First-principles data

- Zn4Ga9Al11 (space group Cmmm): r2SCAN volume per atom 16.7 Å^3/atom
- K₃Sr(BO₃)₂ (space group #164): r2SCAN volume-normalised absorption cross-section of a small spherical particle in water over 400–700 nm 0.14 μm²/μm³, volume-normalised absorption cross-section of a small spherical particle in water over 700–1350 nm 6.3 μm²/μm³
- Zr₃NiP₂ (zirconium nickel phosphide) (space group #62): r2SCAN density of states at the Fermi energy 0.56 per eV per atom
- RbMgZnBr5 (space group C2/c): r²SCAN+SOC spin splitting of the valence band 0.00 meV, α (VB spin splitting) 0.00 eV Å, spin splitting Δ_CB 0.00 meV, conduction-band spin-splitting coefficient α 0.00 eV Å